Simulation summary

Within LDA + Kubo-Greenwood on PBEsol geometries, randomly distributed Ru_Ti substitutional defects in titanium disilicide (space group Fddd) (mean over directions with stationary atoms, defect-to-lattice-site ratio 11.9:100, or 36% of the titanium positions) (remark: the true value may be far higher, owing to localization) is found to have a residual electrical resistivity of 329 μΩ cm and a ρ_res/c (c = defect concentration) of 28 μΩ cm per % of sites.
Randomly distributed Sb_Rh substitutional defects in metallic rhodium (space group Fm-3m) (12.0 defects per 100 lattice sites, static lattice, directionally averaged) was studied in PBEsol + Kubo-Greenwood, where its residual electrical resistivity equals 47.0 μΩ cm and its ρ_res/c (c = defect concentration) equals 3.9 μΩ cm per % of sites.
Randomly distributed Rh_Al substitutional defects in aluminium (space group Fm-3m) (12.0 defects per 100 lattice sites, static lattice, directionally averaged) was studied in r2SCAN + Kubo-Greenwood on PBEsol geometries, where its residual electrical resistivity equals 48.0 μΩ cm and its ρ_res/c (c = defect concentration) equals 4.0 μΩ cm per % of sites.
Within LDA + Kubo-Greenwood on PBEsol geometries, randomly distributed S_Si substitutional defects in nickel monosilicide (space group Pnma) (mean over directions with stationary atoms, defect-to-lattice-site ratio 6.2:100, or 12% of the silicon positions) is found to have a residual electrical resistivity of 70.9 μΩ cm and a ρ_res/c (c = defect concentration) of 11 μΩ cm per % of sites.